Within r2SCAN, KMgAgTe2 (I-4m2) is found to have a heat of formation of -0.90 eV per atom.

Within PET-OMat-S (machine-learned potential), SrSiAs2 (I-42d) is found to have a heat of formation of -0.60 eV per atom.

BaCuGa3 (I4mm) was studied in PBEsol, where its lowest zone-centre optic mode frequency (negative when imaginary) equals 81.59 cm-1, its basal-plane resistivity due to electron-phonon scattering at 300 K equals 19.09 uOhm cm, its ρ_c (phonon-limited, 300 K) equals 30.55 uOhm cm, its total EPC strength λ equals 0.546 and its electron mean free path λ (300 K) equals 6.462 nm.

Ti2N2O (I4/mmm) was studied in OFR2 (remark: doubtful), where its harmonic mean of the directional hole effective masses equals 0.528 mₑ.

Within r2SCAN, Y2Sc2AlN5 (R3m) (uniaxial strain ∥ [1-100]: -2%) is found to have a volume per atom of 11.9 Å³/atom.

Within r2SCAN+SOC, Ta2Nb2CN (P3m1) (+2% (0001) biaxial strain, out-of-plane dimension fixed) is found to have a mean density of states in a window of roughly ±0.2 eV centred on E_F of 0.388 states/eV per atom, a strain energy of 19.08 meV atom⁻¹ and a mean in-plane stress (negative in compression) of 10.74 GPa.

Sr2Zn2OSe2F2 (I4/mmm) was studied in r2SCAN+D4, where its average electron effective mass equals 0.36 mₑ.

ZrTiGe2Te2 (P4mm) was studied in HSE06, where its lowest zone-centre optic mode frequency (negative when imaginary) equals 94.21 cm-1.